Computed values

| Compound | System | Method | Remark | Infrared intensity per cell, sum of the two in-plane polarizations [km/mol] |
|---|---|---|---|---|
| (101) surface of α-cristobalite SiO2 with 4.9 Q³ silanols/nm² | band of the wag of CH2 bonded to C and Ru (mixed with the bend of OH bonded to Si; the lower in wavenumber of 2 such; one mode per cell) at the reacting site after the step O-H* + Ru(EtCp)(dmpd) → O-Ru(dmpd)* + EtCpH (dmpd = 2,4-dimethylpentadienyl), computational cell 1.6 nm² in area | PBEsol | not checked against measurements; the product may have lower forms; rough, from few k-points | 19 |